DFT results

With scalar-relativistic r2SCAN, we obtain for an isolated pair of neutral S and Sc atoms (lowest electronic state found, classical scattering by the repulsive part of the potential, by centre-of-mass energy) (remark: not checked against measurements) a σ_m at 100 eV of 3.27 Å², a σ_m at 300 eV of 1.94 Å², a σ_m at 1000 eV of 0.877 Å² and a σ_m at 3000 eV of 0.384 Å².

Calculations on an isolated pair of neutral He and Xe atoms (lowest electronic state found, classical scattering by the repulsive part of the potential, by centre-of-mass energy) with scalar-relativistic ωB97M-V (remark: the same calculation in r2SCAN missed its lab check on noble gases' repulsion below 80 eV) yield a σ_m at 100 eV of 2.05 Å², a σ_m at 300 eV of 1.00 Å², a σ_m at 1000 eV of 0.388 Å² and a σ_m at 3000 eV of 0.144 Å².

With scalar-relativistic ωB97M-V, we obtain for an isolated system of one neutral boron atom and one neutral chlorine atom (lowest electronic state found, classical scattering by the repulsive part of the potential, by centre-of-mass energy) (remark: not checked against measurements) a σ_m at 100 eV of 1.96 Å², a σ_m at 300 eV of 0.961 Å², a σ_m at 1000 eV of 0.379 Å² and a σ_m at 3000 eV of 0.137 Å².

With scalar-relativistic PBE0, we obtain for an isolated system of one neutral boron atom and one neutral palladium atom (lowest electronic state found, classical scattering by the repulsive part of the potential, by centre-of-mass energy) (remark: not checked against measurements) a σ_m at 100 eV of 2.27 Å², a σ_m at 300 eV of 1.37 Å², a σ_m at 1000 eV of 0.630 Å² and a σ_m at 3000 eV of 0.272 Å².

Calculations on an isolated system of one neutral copper atom and one neutral xenon atom (lowest electronic state found, classical scattering by the repulsive part of the potential, by centre-of-mass energy) with scalar-relativistic MP2 (remark: not checked against measurements) yield a σ_m at 100 eV of 4.42 Å².

Calculations on an isolated system of one neutral chromium atom and one neutral gallium atom (lowest electronic state found, classical scattering by the repulsive part of the potential, by centre-of-mass energy) with scalar-relativistic LDA (remark: not checked against measurements) yield a σ_m at 100 eV of 3.54 Å², a σ_m at 300 eV of 2.14 Å², a σ_m at 1000 eV of 1.10 Å² and a σ_m at 3000 eV of 0.570 Å².

With scalar-relativistic CCSD(T), we obtain for an isolated pair of neutral Cl and Te atoms (lowest electronic state found, classical scattering by the repulsive part of the potential, by centre-of-mass energy) (remark: not checked against measurements) a σ_m at 100 eV of 4.61 Å², a σ_m at 300 eV of 2.73 Å² and a σ_m at 1000 eV of 1.39 Å².

With scalar-relativistic MP2, we obtain for an isolated pair of neutral Be and Ar atoms (lowest electronic state found, classical scattering by the repulsive part of the potential, by centre-of-mass energy) (remark: not checked against measurements) a σ_m at 100 eV of 1.97 Å², a σ_m at 300 eV of 0.896 Å², a σ_m at 1000 eV of 0.340 Å² and a σ_m at 3000 eV of 0.117 Å².

With scalar-relativistic MP2, we obtain for an isolated system of one neutral gallium atom and one neutral tellurium atom (lowest electronic state found, classical scattering by the repulsive part of the potential, by centre-of-mass energy) (remark: not checked against measurements) a σ_m at 100 eV of 4.53 Å² and a σ_m at 300 eV of 2.91 Å².

Calculations on an isolated system of one neutral boron atom and one neutral vanadium atom (lowest electronic state found, classical scattering by the repulsive part of the potential, by centre-of-mass energy) with scalar-relativistic MP2 (remark: not checked against measurements; less sure, as one determinant describes the pair poorly; far from CCSD(T), as second order isn't enough) yield a σ_m at 100 eV of 1.80 Å², a σ_m at 300 eV of 1.01 Å², a σ_m at 1000 eV of 0.422 Å² and a σ_m at 3000 eV of 0.166 Å².

Calculations on an isolated system of one neutral niobium atom and one neutral tin atom (lowest electronic state found, classical scattering by the repulsive part of the potential, by centre-of-mass energy) with scalar-relativistic PBE0 (remark: not checked against measurements) yield a σ_m at 100 eV of 5.34 Å², a σ_m at 300 eV of 3.34 Å², a σ_m at 1000 eV of 1.86 Å² and a σ_m at 3000 eV of 1.01 Å².

Calculations on an isolated system of one neutral ruthenium atom and one neutral tin atom (lowest electronic state found, classical scattering by the repulsive part of the potential, by centre-of-mass energy) with scalar-relativistic LDA (remark: not checked against measurements) yield a σ_m at 100 eV of 5.18 Å², a σ_m at 300 eV of 3.36 Å², a σ_m at 1000 eV of 1.88 Å² and a σ_m at 3000 eV of 1.04 Å².

With scalar-relativistic LDA, we obtain for an isolated system of one neutral hydrogen atom and one neutral rhodium atom (lowest electronic state found, classical scattering by the repulsive part of the potential, by centre-of-mass energy) (remark: not checked against measurements) a σ_m at 100 eV of 1.02 Å², a σ_m at 300 eV of 0.509 Å², a σ_m at 1000 eV of 0.181 Å² and a σ_m at 3000 eV of 0.0577 Å².

Calculations on an isolated system of one neutral helium atom and one neutral zirconium atom (lowest electronic state found, classical scattering by the repulsive part of the potential, by centre-of-mass energy) with scalar-relativistic PBE0 (remark: not checked against measurements) yield a σ_m at 100 eV of 1.64 Å², a σ_m at 300 eV of 0.814 Å², a σ_m at 1000 eV of 0.313 Å² and a σ_m at 3000 eV of 0.108 Å².

With scalar-relativistic LDA, we obtain for an isolated system of one neutral boron atom and one neutral lanthanum atom (lowest electronic state found, classical scattering by the repulsive part of the potential, by centre-of-mass energy) (remark: not checked against measurements) a σ_m at 100 eV of 2.77 Å², a σ_m at 300 eV of 1.55 Å², a σ_m at 1000 eV of 0.721 Å² and a σ_m at 3000 eV of 0.308 Å².

With scalar-relativistic ωB97M-V, we obtain for an isolated system of one neutral sodium atom and one neutral xenon atom (lowest electronic state found, classical scattering by the repulsive part of the potential, by centre-of-mass energy) (remark: not checked against measurements) a σ_m at 100 eV of 3.92 Å², a σ_m at 300 eV of 2.27 Å² and a σ_m at 1000 eV of 1.13 Å².